First-principles data

LDA gives monoclinic ordered Ge0.75Sn0.25 (space group P21/m, no. 11) (+1.6% biaxial strain in the (001) plane, other dimensions held) a density of states within about 0.2 eV of the Fermi level of 0.099 states/eV per atom, an energy relative to the unstrained cell of 5.649 meV/atom and a mean in-plane stress, positive in tension of 2.230 GPa. PBEsol gives tetragonal Ag2SrAs2 (space group I4/mmm, no. 139) a density of states within about 0.2 eV of the Fermi level of 0.379 states/eV per atom. PBEsol gives an atomically thin sheet of TiSe2 (+1.2% biaxial strain in its plane) a density of states within about 0.2 eV of the Fermi level of 0.285 states/eV per atom, an energy relative to the unstrained cell of 2.029 meV/atom and a mean in-plane stress, positive in tension of 0.815 N/m. LDA predicts that monoclinic NiIrGeSi (space group Pm, no. 6) (on the lattice of CoNiGeSi) has a density of states within about 0.2 eV of the Fermi level of 0.368 states/eV per atom. PBEsol gives TaNbW2Mo2 (space group Amm2) a density of states within about 0.2 eV of the Fermi level of 0.480 states/eV per atom. rSCAN gives orthorhombic NiPdSi2 (space group Pmn21, no. 31) (on the lattice of PdNiGe2) a density of states within about 0.2 eV of the Fermi level of 0.260 states/eV per atom. PBEsol predicts that CsCl-type AlNi (at 2 GPa) has a density of states within about 0.2 eV of the Fermi level of 0.402 states/eV per atom, a mean Fermi velocity of 7.519 10⁵ m/s, a Drude plasma energy (mean over directions) of 7.313 eV and a resistivity times mean free path, ρλ (mean over directions) of 7.200 10⁻¹⁶ Ω m². LDA predicts that rock-salt VC (space group Fm-3m) has a density of states within about 0.2 eV of the Fermi level of 0.533 states/eV per atom, a mean Fermi velocity of 4.870 10⁵ m/s, a shear modulus (Hill average) of 231.8 GPa, a Young's modulus (Hill average) of 566.3 GPa, an elastic constant C11 of 727.0 GPa and an elastic constant C12 of 145.1 GPa. As measured, it has a shear modulus of 163 GPa (polycrystal, 298 K) and a Young's modulus of 421.69 GPa (293 K). rev-vdW-DF2 predicts that monoclinic WPbS2Se2 (space group P2/m, no. 10) (-0.8% uniaxial strain along [001]) (remark: doubtful) has a density of states within about 0.2 eV of the Fermi level of 0.335 states/eV per atom. PBE gives tetragonal Ga3Ta (space group I4/mmm, no. 139) a density of states within about 0.2 eV of the Fermi level of 0.210 states/eV per atom, a Drude plasma energy (along c) of 2.685 eV, a resistivity times mean free path, ρλ (mean over directions) of 35.08 10⁻¹⁶ Ω m², a resistivity times mean free path, ρλ (in the basal plane) of 37.43 10⁻¹⁶ Ω m² and a resistivity times mean free path, ρλ (along c) of 31.17 10⁻¹⁶ Ω m². LDA predicts that trigonal Ge2SnC3 (space group P3m1, no. 156) has a density of states within about 0.2 eV of the Fermi level of 0.192 states/eV per atom. LDA predicts that monoclinic NbMoS3Se (space group Pm, no. 6) has a density of states within about 0.2 eV of the Fermi level of 0.501 states/eV per atom. PBE gives HfMoSi (space group F-43m) (on the lattice of HfCoSi) (remark: doubtful) a density of states within about 0.2 eV of the Fermi level of 0.401 states/eV per atom. LDA predicts that tetragonal TaTiO4 (space group I-4m2, no. 119) (+3% uniaxial strain along [100]) has a density of states within about 0.2 eV of the Fermi level of 0.527 states/eV per atom, a spin polarisation near the Fermi level of 37.30 % and a largest spin moment on one atom of 0.356 μB. LDA+SOC gives TaNbN2 (space group P-6m2) a density of states within about 0.2 eV of the Fermi level of 0.193 states/eV per atom and a mean Fermi velocity of 4.595 10⁵ m/s. PBE gives monoclinic AgCo (space group P2/m, no. 10) (on the lattice of CoCu) a density of states within about 0.2 eV of the Fermi level of 0.896 states/eV per atom, a spin polarisation near the Fermi level of -69.13 % and a largest spin moment on one atom of 1.492 μB. vdW-DF-cx predicts that orthorhombic PtIrTa5Nb (space group Pmm2, no. 25) has a density of states within about 0.2 eV of the Fermi level of 0.714 states/eV per atom. PBE gives T′-Pr2CuO4 (space group I4/mmm) (at 10 GPa) a density of states within about 0.2 eV of the Fermi level of 1.625 states/eV per atom, a spin polarisation near the Fermi level of 95.53 % and a largest spin moment on one atom of 1.686 μB. In the lab, Pr2CuO4 (I4/mmm) at ambient pressure shows an ordered moment of 0.4 μB (for Cu, neutron scattering). r2SCAN predicts that hexagonal ordered Hf0.5Ti0.5N (space group P-6m2, no. 187) (-3% biaxial strain in the (10-10) plane) has a density of states within about 0.2 eV of the Fermi level of 0.451 states/eV per atom, a spin polarisation near the Fermi level of 26.10 % and a largest spin moment on one atom of 0.557 μB. PBEsol gives hexagonal ordered Sn0.5Ge0.5 (space group P63/mmc, no. 194) a density of states within about 0.2 eV of the Fermi level of 0.508 states/eV per atom and a mean Fermi velocity of 11.01 10⁵ m/s. MS2 gives YNi2B2C (space group I4/mmm) (remark: doubtful) a density of states within about 0.2 eV of the Fermi level of 0.498 states/eV per atom. PBE predicts that tetragonal Al6ZrBa (space group P4/mmm, no. 123) has a density of states within about 0.2 eV of the Fermi level of 0.395 states/eV per atom. PBE gives Ti5CN4 (space group I4/m) (on the lattice of Hf5CN4) a density of states within about 0.2 eV of the Fermi level of 0.454 states/eV per atom. PBE predicts that a sheet of MgCuCl4 has a density of states within about 0.2 eV of the Fermi level of 0.606 states/eV per atom, a spin polarisation near the Fermi level of -98.63 % and a largest spin moment on one atom of 0.530 μB.